YNpMg2Ni8 (space group R3m, no. 160) / the free ion's multiplets / free f ion's effective moment at 300 K: 3.8 μB
PdAg2S (space group Cmcm) / HSE / calculated band gap: 0.00 eV
WC-type ZrSe / r²SCAN / net moment: 0.00 μB/atom
ordered Rb0.5K0.5SiH3 (space group R3m, no. 160) / GGA-PBE / calculated band gap: 2.14 eV
Si: the Si(001) surface with 1 Br, 1 P and 1 Si added, structure 67123c / PBEsol / energy from the start: -1.46 eV
La2OsGe2 (space group Cmcm) / r2SCAN+rVV10 / energy of formation: -0.68 eV/atom
Ta9O21(AsO4) (space group I-4, no. 82) / DD-r2SCANH with spin-orbit coupling / excess of the least direct gap over the band gap by DD-r2SCANH: 0.03 eV
YAgTe2 (space group P2_12_12_1, no. 19) / r²SCAN / calculated band gap: 0.97 eV
Mg2Zn11 (space group Pm-3, no. 200), (111) surface plane / RPBE (remark: relaxed again to a volume 9% larger than its try's) / adsorption energy of H by RPBE: 0.13 eV / adsorption energy of CO by RPBE: -0.24 eV / adsorption energy of H less that of CO by RPBE: 0.37 eV
NaNbO2 (space group P6_3/mmc, no. 194) / HSE / calculated band gap: 2.27 eV
TlCaI3 (space group C2/m, no. 12) / r²SCAN / density: 4.58 g/cm³ / energy above competing phases: 28 meV/atom / cohesive energy: 2.98 eV/atom
La2PI2 (space group P-3m1, no. 164) / vdW-DF3-opt2 / exfoliation energy: 14.5 meV/Å²